## α-Al2O3, Va_Al-mediated Ga_Al diffusion, path: the lowest for long-range travel, charge -3
DFT-PBEsol results
remark: a rival form or path lies close; not checked against measurements
activation volume for migration (positive when the barrier increases with pressure): 5.3 Å³
strain derivative of the migration barrier for biaxial strain in the (001) plane (tensile positive): -15 meV/%
smallest signed change in migration barrier per unit tensile strain over all orientations, uniaxial stress along [100]: -34 meV/%
maximum strain derivative of the migration barrier over orientations, uniaxial stress along [100] (tensile strain positive): 44 meV/%

## amorphous indium gallium zinc oxide with an atomic ratio of In:Ga:Zn = 3:1:1, O atom (neighbours Zn at 1.92 Å (which has 4 O), Zn at 1.94 Å (4 O), Zn at 1.96 Å (4 O), In at 2.17 Å (6 O); 2.98 Å from the defect) at an O vacancy (charge 0; the missing O was bonded to 2 In and 2 Zn; nearest metals In at 1.7 Å, Zn at 2.1 Å, In at 2.2 Å, Zn at 2.6 Å and Ga at 3.2 Å)
r²SCAN with half a core hole results
remark: such values missed their lab check; a learned potential made the glass
chemical shift of the O K absorption edge onset vs. the same atom with the defect absent: -0.15 eV
O K-edge NEXAFS centroid shift referenced to the same atom without the defect: -0.03 eV